PBEsol predicts that Fr2LuAgBr6 in Fm-3m (-1.5% uniaxial strain along [110]) (remark: without LO-TO splitting) has a maximum zone-center phonon frequency (no LO-TO splitting) of 186 1/cm.